First-principles data

r2SCAN+rVV10 predicts that WOI₂ in Pm has a ΔE_f of -0.7 eV atom⁻¹.
r2SCAN predicts that a (112̄0)-oriented surface of ZnGaAsS in R3m has a valence band maximum below the vacuum level of 5.5 eV.
r2SCAN gives Ba₂WO₃N in Immm a ρ of 7.89 g/cm^3, a decomposition energy (negative if stable) of 64 meV atom⁻¹, a cohesive energy per atom of 5.94 eV atom⁻¹ and a DOS at the Fermi level of 0.18 per eV per atom.
r2SCAN gives the (1-10) surface of Rb4KBaMg8Ga8(NO)F48·2H2O in P1 a surface energy per unit area of 0.6 J/m².
r2SCAN predicts that Li₂Mn₄GeSbN₂ in P4/mmm has a net magnetization of 0.0 μB/atom.
r2SCAN predicts that Ca₂FeCu₂ZnAs₄ in P3m1 has a ΔE_f of -0.6 eV atom⁻¹.
r2SCAN+DMFT at 600 K with a fixed double counting, paramagnetic predicts that MnPd₂Pt₂ in C2/m (double counting: fixed, bands: r2scan, kelvin: 600) has a DMFT bandgap E_g in the PM phase of 0.0 eV, a largest screened local moment along one axis from paramagnetic DMFT of 4.01 Bohr magnetons and a largest instantaneous local magnetic moment along one axis from DMFT of 4.11 Bohr magnetons.
r2SCAN+U+rVV10 predicts that CsNa₂YAl₂V₈Si₁₄O₄₆ in P1 has a ΔE_f of -2.9 eV atom⁻¹.